Calculated properties

Formula & Symmetry & Method & Remark & Result \\
\hline
rhombohedral MgHf$_{2}$C & R3m, rhombohedral & DFT (r2SCAN) & - & crystal density 8.953 g/cm³; mean nearest-neighbour (NN) spacing 2.511 Å; lattice parameter a 3.278 Å; c-axis lattice parameter 23.52 Å; smallest separation between any magnesium atom and another atom 3.278 Å \\
CaPtCuSi2 & I-4m2 & DFT (r2SCAN) & - & crystal density 7.043 g/cm³; mean nearest-neighbour (NN) spacing 2.553 Å; lattice parameter a 4.113 Å; c-axis lattice parameter 9.891 Å; average nearest-neighbor distance at the 4-coordinate Cu site 2.421 Å \\
trigonal Ti$_{3}$HfAl$_{2}$C$_{2}$ & P3m1, trigonal & DFT (r2SCAN) & - & crystal density 5.703 g/cm³; mean nearest-neighbour (NN) spacing 2.325 Å; lattice parameter a 3.113 Å; c-axis lattice parameter 13.88 Å; average nearest-neighbor distance at the 3-coordinate Hf site 2.228 Å \\
tetragonal In$_{2}$CuO$_{4}$ & P4/ncc, tetragonal & DFT (r2SCAN) & not the ground state & crystal density 7.042 g/cm³; mean nearest-neighbour (NN) spacing 1.995 Å; lattice parameter a 7.663 Å; c-axis lattice parameter 5.738 Å; average nearest-neighbor distance at the 4-coordinate In site 2.180 Å \\